First-principles data

ZnGaPS [R3m] was studied in r²SCAN's bands fitted to HSE06's (with spin-orbit coupling), where its E$_{g}$ used (HSE06+SOC) equals 2.76 eV. Y2CrSbO7 [Imma] was studied in r²SCAN+U, where its average volume per atom equals 12.0 Å³ per atom.